Calculations on InGa2AsSb2 (I-4m2) with r²SCAN (remark: doubtful: the gap is so narrow that the bands may be crossed or inverted) yield a calculated smallest direct gap of 0.057 eV. Calculations on rock-salt stannous telluride with HISS+SOC (remark: doubtful: the gap is so narrow that the bands may be crossed or inverted) yield a calculated smallest direct gap of 0.097 eV. In the lab, it shows a band gap of 0.3 eV (NaCl type). Calculations on MgZnCd2Te4 (Cm) (+3% biaxial strain in the (010) plane) with evGW0@PBEsol yield a calculated smallest direct gap of 1.611 eV. Calculations on CsInSe (No. 63) with HISS yield a calculated smallest direct gap of 0.297 eV.